{"compound": "La2ZnHgHf2As6", "space_group": "Pm", "method": "PET-OMat-S (machine-learned potential)", "remark": "doubtful: the cell and its end members may not have kept one structure", "energy relative to the composition-weighted average of LaZnHfAs3 and LaHgHfAs3 in their P21/m forms [meV/atom]": 15.68}